Calculated properties

r2SCAN+rVV10 run on BaPdCl6 (space group C2/c) finished: formation energy = -1.5 eV atom⁻¹
DFT-r2SCAN run on Sr3Mg6In5 (space group Immm) finished: formation energy = -0.4 eV atom⁻¹
r2SCAN+U run on CdNiCl5 (space group C2/c) finished: formation energy = -0.9 eV atom⁻¹
DFT-r2SCAN run on CsCu2F7 (space group C2/c) finished: formation energy = -1.9 eV atom⁻¹
r2SCAN+rVV10 run on C6H10N4 (space group P21/c) finished: formation energy = -0.1 eV atom⁻¹
DFT-r2SCAN run on LiMgPtO4 (space group Imma) finished: formation energy = -1.6 eV atom⁻¹
DFT-r2SCAN run on Rb3Nd2YO6 (space group C2/m) finished: formation energy = -2.8 eV atom⁻¹
DFT-r2SCAN run on Co4Al11 (space group P-1) finished: formation energy = -0.3 eV atom⁻¹
r2SCAN+U run on Sr2CuNpO6 (space group C2/m) finished: formation energy = -2.8 eV atom⁻¹
DFT-r2SCAN run on RbGaH2AsO4F3 (space group C2/c) finished: formation energy = -2.0 eV atom⁻¹
DFT-r2SCAN run on BaCa2 (space group Immm) finished: formation energy = 0.0 eV atom⁻¹
r2SCAN+rVV10 run on CeHgBr6 (space group P-31m) finished: formation energy = -1.2 eV atom⁻¹
DFT-r2SCAN run on Ca2Pt7GaSi3 (space group I-4m2) finished: formation energy = -0.9 eV atom⁻¹
DFT-r2SCAN run on LaZnSn (space group P63/mmc) finished: formation energy = -0.8 eV atom⁻¹
DFT-r2SCAN run on Fe2NiPdN (space group P4/mmm) finished: formation energy = -0.2 eV atom⁻¹
DFT-r2SCAN run on K2Np2S5 (space group Cmce) finished: formation energy = -1.8 eV atom⁻¹
r2SCAN+rVV10 run on LaAgBr4 (space group C2/m) finished: formation energy = -1.6 eV atom⁻¹
DFT-r2SCAN run on CaMg2Zn6 (space group Immm) finished: formation energy = -0.1 eV atom⁻¹
DFT-r2SCAN run on Ba2Ag12In7 (space group P-6) finished: formation energy = -0.2 eV atom⁻¹
DFT-r2SCAN run on Y3CuSn2 (space group Pnma) finished: formation energy = -0.7 eV atom⁻¹
r2SCAN+rVV10 run on Tl3La2NpTe6 (space group C2/m) finished: formation energy = -1.2 eV atom⁻¹
r2SCAN+U run on Ag4CuF6 (space group P4/mnc) finished: formation energy = -1.3 eV atom⁻¹
r2SCAN+rVV10 run on KAgSeCl6 (space group P312) finished: formation energy = -0.9 eV atom⁻¹
DFT-r2SCAN run on La12Co6Si (space group Im-3) finished: formation energy = -0.1 eV atom⁻¹
r2SCAN+rVV10 run on PbIn2ThBr8 (space group P2/m) finished: formation energy = -1.3 eV atom⁻¹
DFT-r2SCAN run on Zr2Ag2GeSiAs2 (space group P-4m2) finished: formation energy = -0.6 eV atom⁻¹
DFT-r2SCAN run on V2W3Ru (space group I41/amd) finished: formation energy = -0.1 eV atom⁻¹
DFT-r2SCAN run on NiIrAs6 (space group C2/m) finished: formation energy = -0.3 eV atom⁻¹
DFT-r2SCAN run on Ti2Mn4Al3C3 (space group C2/c) finished: formation energy = -0.4 eV atom⁻¹
DFT-r2SCAN run on CdReF6 (space group R-3) finished: formation energy = -2.4 eV atom⁻¹
DFT-r2SCAN run on Ni2GaAl (space group P4/mmm) finished: formation energy = -0.5 eV atom⁻¹
DFT-r2SCAN run on Hf2AlBi3 (space group P-4m2) finished: formation energy = -0.2 eV atom⁻¹